DFT results

[r2SCAN meta-GGA] tetragonal VRuCoAl intermetallic (space group P4mm): calculated E_gap = 0.00 eV
[SevenNet-0 (machine-learned potential)] tetragonal CoPt2Ni9 intermetallic (space group P4/mmm), uniaxial strain ε = -0.8% along [100]: energy relative to the unstrained structure = 0.225 meV atom⁻¹, uniaxial stress σ (positive in tension) = -0.750 GPa
[MS-B86bl] tetragonal Pt4Ag2InGa intermetallic (space group P4/mmm), (001) biaxial strain, ε = +1%: DOS near EF (about ±0.4 eV) = 0.285 states/eV per atom
[r2SCAN meta-GGA] trigonal TlMgSbBr6 (space group P-31c) (remark: doubtful): electron effective mass = 0.76 m_0
[GW (G0W0 from PBE)] B3 AlP: calculated E_gap = 2.32 eV; vs expt.: band gap = 2.52 eV (zincblende, 300 K, indirect)
[G0W0+BSE] TiN2O6F2 (space group P-3m1): binding energy of the lowest Q = 0 exciton = 0.708 eV
[PET-MAD-S 1.6 (machine-learned potential)] trigonal CsAgGeF6 (space group P312): formation energy from the elements = -2.53 eV/atom
[HSE06 hybrid DFT] hexagonal PuIn2 intermetallic (space group P6/mmm) (remark: not the ground state; doubtful: it relaxed to a cell whose proportions differ from the given one's by over 8%): calculated E_gap = 0.00 eV